- Zn2MgO3 [R3, #146], substitutional Cu on the Zn site (CuZn) (site 2 of 2), 1/8 substitution: DFT (PBEsol) substitutional energy 2.70 eV
- orthorhombic RuB2, substitutional Au on the Ru site (AuRu), 1/8 substitution: rev-vdW-DF2 (remark: doubtful: it includes the strain energy of another functional's geometry) substitutional energy 4.34 eV
- Al2InScN4 [Pm, #6], substitutional Ge on the N site (GeN) (next to 3 Al and 1 In), 1/16 substitution: optB88-vdW (remark: doubtful: it includes the strain energy of another functional's geometry) substitutional energy 4.91 eV
- Rb3Cs3Cl3IBr2 [Cmm2, #35], substitutional S on the Br site (SBr), 1/6 substitution: DFT (PBEsol) substitutional energy 3.08 eV